C on O's site with added H near the interface of amorphous Al2O3 on amorphous InGa3Zn2O8 (1.0 Å into the amorphous InGa3Zn2O8 from interface 1) was studied in TASK (remark: one site in one model; shallow levels aren't counted; the passivant doesn't stay bonded at the defect; includes a wider rearrangement of the stack; its depth differs with its charge), where its stable charge with the Fermi level at the VBM of amorphous InGa3Zn2O8 equals 7 e and its stable charge with the Fermi level at the CBM of amorphous InGa3Zn2O8 equals -1 e.